Computed values

ZrOS(110) (P2₁3)/BAs(110) (F4̄3m) junction; r²SCAN+rVV10; separation work: 0.982 J/m²; shortest distance across the interface: 1.96 Å; interface dipole potential step ΔV: -0.828 eV
YPt₃(100) (Pm3̄m)/CuPN₂(101) (I4̄2d) junction; r²SCAN+rVV10 (remark: this method failed a lab check: work of separation); separation work: 2.97 J/m²